Calculated properties

Compound & Symmetry & Method & Remark & Energy of mixing from TaRu3Al2 and TaRu3Zn2 in the P4/mmm structure [meV/atom] \\
\hline
TaRu3AlZn & I4/mmm & r²SCAN+SOC & doubtful & 11.74 \\